{"compound": "Ge₃SeS₂", "space_group": "P2₁/m, monoclinic", "system": "holes", "method": "HSE06 + spin-orbit coupling", "thermopower S with 1e+18 carriers/cm³ at room temperature [uV/K]": 475, "thermopower S with 1e+19 carriers/cm³ at room temperature [uV/K]": 279, "thermopower S with 1e+20 carriers/cm³ at room temperature [uV/K]": 105, "thermopower S with 1e+21 carriers/cm³ at room temperature [uV/K]": 30}
{"compound": "BaSrAg₂As₂", "space_group": "P-3m1, trigonal", "system": "holes", "method": "HSE06 + spin-orbit coupling", "thermopower S with 1e+18 carriers/cm³ at room temperature [uV/K]": 263, "thermopower S with 1e+19 carriers/cm³ at room temperature [uV/K]": 125, "thermopower S with 1e+20 carriers/cm³ at room temperature [uV/K]": 56}
{"compound": "RbAuO₂", "space_group": "Cmcm, orthorhombic", "system": "n-type carriers", "method": "HSE06 + spin-orbit coupling", "thermopower S with 1e+18 carriers/cm³ at room temperature [uV/K]": -618, "thermopower S with 1e+19 carriers/cm³ at room temperature [uV/K]": -420, "thermopower S with 1e+20 carriers/cm³ at room temperature [uV/K]": -230, "thermopower S with 1e+21 carriers/cm³ at room temperature [uV/K]": -88}
{"compound": "Y₂O₂(O₂)", "space_group": "C2/m, monoclinic", "system": "n-type carriers", "method": "r²SCAN + spin-orbit coupling", "thermopower S with 1e+18 carriers/cm³ at room temperature [uV/K]": -615, "thermopower S with 1e+19 carriers/cm³ at room temperature [uV/K]": -418, "thermopower S with 1e+20 carriers/cm³ at room temperature [uV/K]": -237, "thermopower S with 1e+21 carriers/cm³ at room temperature [uV/K]": -119}
{"compound": "C₁₂H₁₀Cl₂HgN₂O₄", "space_group": "P-1, triclinic", "system": "holes", "method": "r²SCAN + spin-orbit coupling", "thermopower S with 1e+18 carriers/cm³ at room temperature [uV/K]": 640, "thermopower S with 1e+19 carriers/cm³ at room temperature [uV/K]": 441, "thermopower S with 1e+20 carriers/cm³ at room temperature [uV/K]": 239, "thermopower S with 1e+21 carriers/cm³ at room temperature [uV/K]": 38}
{"compound": "rhodium sesquioxide (Rh₂O₃)", "space_group": "Pbcn, orthorhombic", "system": "n-type carriers", "method": "r²SCAN + spin-orbit coupling", "remark": "The undoped crystal's own electrons and holes change the coefficient by 10 μV/K or more up to 10¹⁹ per cm³ at 900 K, and the second set's often at heavier doping and lower temperature too. Those values hang on the gap, and on giving electrons and holes the same relaxation time. r2SCAN usually makes a gap too narrow. HSE06 gives these bands a gap of 2.53 eV", "thermopower S with 1e+18 carriers/cm³ at room temperature [uV/K]": -622, "thermopower S with 1e+19 carriers/cm³ at room temperature [uV/K]": -424, "thermopower S with 1e+20 carriers/cm³ at room temperature [uV/K]": -233, "thermopower S with 1e+21 carriers/cm³ at room temperature [uV/K]": -85}
{"compound": "FeSi₄P₄", "space_group": "P1, triclinic", "system": "n-type carriers", "method": "r²SCAN + spin-orbit coupling", "remark": "The undoped crystal's own electrons and holes change the coefficient by 10 μV/K or more up to 10¹⁸ per cm³ at 900 K, and the second set's often at heavier doping and lower temperature too. Those values hang on the gap, and on giving electrons and holes the same relaxation time. r2SCAN usually makes a gap too narrow. HSE06 gives these bands a gap of 1.76 eV", "thermopower S with 1e+18 carriers/cm³ at room temperature [uV/K]": -548, "thermopower S with 1e+19 carriers/cm³ at room temperature [uV/K]": -352, "thermopower S with 1e+20 carriers/cm³ at room temperature [uV/K]": -171, "thermopower S with 1e+21 carriers/cm³ at room temperature [uV/K]": -51}
{"compound": "BeCdSi₂P₄", "space_group": "I-4, tetragonal", "system": "n-type carriers", "method": "r²SCAN + spin-orbit coupling", "thermopower S with 1e+18 carriers/cm³ at room temperature [uV/K]": -511, "thermopower S with 1e+19 carriers/cm³ at room temperature [uV/K]": -316, "thermopower S with 1e+20 carriers/cm³ at room temperature [uV/K]": -142, "thermopower S with 1e+21 carriers/cm³ at room temperature [uV/K]": -46}